With DFT-HSE06, we obtain for As incorporated on the O sublattice in bixbyite indium oxide (total magnetic moment 1 μB for q = +2 and 0 μB for q = +1) (remark: it has rearranged away from the named sites; one charge is never the lowest (negative U); the host also self-traps holes; such values missed their lab check) an emission width at 0 K (hole capture at charge +1) of 0.39 eV. With DFT-HSE06, we obtain for Pt incorporated on the Ge sublattice in rutile germanium dioxide (total magnetic moment 1 μB for q = +1 and 0 μB for q = 0) (remark: such values missed their lab check) an emission width at 0 K (electron capture at charge +1) of 0.57 eV. Calculations on a C interstitial defect in baddeleyite (zirconia) (overall spin moment 1 μB when the defect charge is +3, 0 μB when it is +2, metastable arrangement when it is +2) with DFT-HSE06 (remark: one charge is never the lowest (negative U); such values missed their lab check) yield an emission width at 0 K (electron capture at charge +3) of 0.62 eV. With HISS, we obtain for F on C's site next to interstitial F in 4H-SiC (P63mc) (on the quasi-cubic site of C, net spin 0 μB at charge +2 and 1 μB at charge +1) (remark: such values missed their lab check) an emission width at 0 K (electron capture at charge +2) of 0.28 eV and an emission width at 0 K (hole capture at charge +1) of 0.30 eV. Calculations on C incorporated on the O sublattice in wurtzite zinc oxide (P63mc, #186) (total magnetic moment 2 μB for q = 0 and 1 μB for q = -1) with DFT-HSE06 (remark: such values missed their lab check) yield an emission width at 0 K (hole capture at charge -1) of 0.38 eV. With DFT-r2SCAN, we obtain for Cr on Al's site in rhombohedral LaAlO3 (R-3c) (net spin 1 μB at charge +2 and 2 μB at charge +1) (remark: such values missed their lab check) an emission width at 0 K (electron capture at charge +2) of 0.50 eV. With DD-r2SCAN, we obtain for Co incorporated on the La sublattice in hexagonal lanthanum oxide (overall spin moment 3 μB when the defect charge is -1, 2 μB when it is -2, metastable arrangement when it is -2) (remark: it has rearranged away from the named sites; one vibration describes it poorly; the host also self-traps holes; such values missed their lab check) an emission width at 0 K (hole capture at charge -2) of 0.40 eV. With DFT-r2SCAN, we obtain for Ca on Hf's site next to a vacancy of O in monoclinic HfO2 (P21/c) (on the O site with 3 Hf neighbours at a mean 2.08 Å, net spin 1 μB at charge -1 and 0 μB at charge -2, in a metastable form at charge -2) (remark: the host also self-traps holes; such values missed their lab check) an emission width at 0 K (hole capture at charge -2) of 0.47 eV.